## Fe8Al (space group I4/mmm)
PET-OMat-S (machine-learned potential) results
B_0: 136 GPa

## rhombohedral ZrTiPd2Si2 (space group R3m, rhombohedral)
HSE06 hybrid DFT results
lattice parameter along the a axis: 4.197 Å
c lattice constant: 20.63 Å
ρ: 6.459 g/cm³
mean nearest-neighbour distance: 2.522 Å
shortest bond length from Si to its first coordination sphere: 2.481 Å
distance from Si to its farthest first-shell neighbor: 3.001 Å

## rhombohedral Mg3MoO6 (space group R3, rhombohedral)
HSE06 hybrid DFT results
calculated E_gap: 3.82 eV

## tetragonal Ca2Ir3As4 (space group P4mm, tetragonal), [001] axis strained uniaxially by +1.5%
DFT-LDA results
remark: doubtful
density of states N(E) averaged over approximately E_F ± 0.2 eV: 0.405 states/eV per atom

## tetragonal CaAgZnSi2 (space group I-4m2, tetragonal)
MACE-MPA-0 (machine-learned potential) results
remark: without LO-TO splitting
highest Γ-point phonon frequency: 430 cm-1

## orthorhombic Ti6Fe5Al (space group Immm, orthorhombic), P = 8 GPa
r2SCAN meta-GGA results
density of states N(E) averaged over approximately E_F ± 0.4 eV: 0.674 states/eV per atom

## tetragonal UPt2In (space group I4/mmm, tetragonal)
GGA-PBEsol results
B_0: 162 GPa

## cubic SrPbGe2O6 (space group Fm-3m, cubic)
r2SCAN meta-GGA results
formation energy from the elements: -2.00 eV/atom

## CrMoN2 (space group Cm)
GGA-PBEsol results
ρ: 7.962 g/cm³
mean nearest-neighbour distance: 2.079 Å
lattice parameter along the a axis: 4.897 Å
b-axis lattice constant: 2.876 Å
c lattice constant: 5.454 Å
conventional unit-cell parameter β: 107.1 deg

## monoclinic TlInCl6 (space group C2, monoclinic)
PET-OMat-S+D3(BJ) (machine-learned potential) results
average volume per atom: 27.6 Å^3/atom

## monoclinic Be3SeTe2 (space group Cc, monoclinic)
PET-MAD-S 1.6 (machine-learned potential) results
average volume per atom: 20.7 Å^3/atom

## Ru7Al (space group Fm-3m), +4.5% shear strain between [110] and [001]
GGA-PBEsol results
remark: doubtful
density of states N(E) averaged over approximately E_F ± 0.2 eV: 1.121 states/eV per atom
E_strain: 15.77 meV atom⁻¹

## triclinic C12H4At4Se2S4 (space group P-1, triclinic)
r2SCAN+rVV10 results
formation energy from the elements: 0.26 eV/atom

## SmZn2Ge2 (space group I4/mmm)
PET-OMat-S (machine-learned potential) results
remark: doubtful: it relaxed to a cell whose proportions differ from the given one's by over 8%; without LO-TO splitting
highest Γ-point phonon frequency: 221 cm-1

## tetragonal BaCuGa3 (space group I4mm, tetragonal)
r2SCAN meta-GGA results
lattice parameter along the a axis: 4.419 Å
c lattice constant: 10.92 Å
ρ: 6.389 g/cm³
mean nearest-neighbour distance: 2.724 Å
shortest bond length from Cu to its first coordination sphere: 2.540 Å
distance from Cu to its farthest first-shell neighbor: 2.644 Å

## monoclinic MoAs2 (space group C2/m, monoclinic)
AM05 results
density of states N(E) averaged over approximately E_F ± 0.2 eV: 0.361 states/eV per atom

## orthorhombic MgV2O5 (space group Cmcm, orthorhombic)
GGA-PBEsol results
average volume per atom: 12.6 Å^3/atom

## Pd2Au3In3 (space group P-62m)
HSE06 hybrid DFT results
calculated E_gap: 0.00 eV

## trigonal Nb2SSeTe2 (space group P3m1, trigonal), ordered P3m1 structure with 27% unlike-atom pairs
r2SCAN+D3(BJ) results
ρ: 6.412 g/cm³
mean nearest-neighbour distance: 2.639 Å
lattice parameter along the a axis: 3.527 Å
c lattice constant: 26.54 Å

## triclinic Pt10SeS7 (space group P1, triclinic)
SevenNet-0 (machine-learned potential) results
average volume per atom: 17.4 Å^3/atom

## TlHgF3 (space group Pm-3m)
MS1 results
average volume per atom: 19.1 Å^3/atom

## tetragonal Ru3Co2 (space group I4/mmm, tetragonal)
PET-OMat-S (machine-learned potential) results
average volume per atom: 12.7 Å^3/atom

## monoclinic C16H11BrO (space group P21/c, monoclinic), P = 1.5 GPa
DD-PBE0+SOC results
calculated E_gap: 3.43 eV

## Ta4GaB (space group P4/mcc)
DFT-LDA results
density of states N(E) averaged over approximately E_F ± 0.4 eV: 0.479 states/eV per atom